Computed values

Pt2TaAl (space group P63/mmc) / DFT (PBE) / volume: 16.5 Å³ per atom
thorium carbide ThC7 (space group C2/m, monoclinic) / r2SCAN meta-GGA / net moment: 0.00 μB per atom